## Y2SiGe2 (C2/m)
mBEEF results
remark: doubtful: it includes the strain energy of another functional's geometry
energy of mixing from Y2Ge3 and Y2Si3 in the Immm structure: 18.84 meV/atom